Computed values

CaGaSiZn2 (I-4m2), (100)-oriented surface, t_film = 6.0 Å; HSE06 hybrid DFT (remark: doubtful); DOS within ~0.2 eV of EF: 0.301 states/eV per atom
Cu5Ni (P-3m1); r²SCAN+rVV10; DOS within ~0.2 eV of EF: 0.403 states/eV per atom; spin polarization near the Fermi level: -18.57 %; maximum local spin moment: 0.418 μB
Ca3Mg4Sc (P4/mmm), (110)-oriented surface, t_film = 8.0 Å; MS-B86bl; DOS within ~0.2 eV of EF: 1.068 states/eV per atom
PdScSi (P-6m2), (11-20)-oriented surface, t_film = 4.2 Å; HSE06 hybrid DFT; DOS within ~0.2 eV of EF: 0.430 states/eV per atom
Br3Pd (C2/m), nanosheet, 3 monolayers; r²SCAN+D3(BJ)-ATM (remark: doubtful: the cells may differ in a second way, such as a distortion that only some of them made, so their differences needn't come from the stated change); DOS within ~0.2 eV of EF: 0.780 states/eV per atom
barium iridium trioxide (BaIrO3) (P6_3mc), (11-20)-oriented surface, t_film = 11.4 Å; GGA-PBEsol; DOS within ~0.2 eV of EF: 0.484 states/eV per atom
Mo5Ir4Rh (P4/mmm), (110) surface, 3.9 Å film; HSE06 hybrid DFT; DOS within ~0.2 eV of EF: 0.653 states/eV per atom
Nb5Ta2 (I4/mmm), (110)-oriented surface, t_film = 9.3 Å; N12; DOS within ~0.2 eV of EF: 1.390 states/eV per atom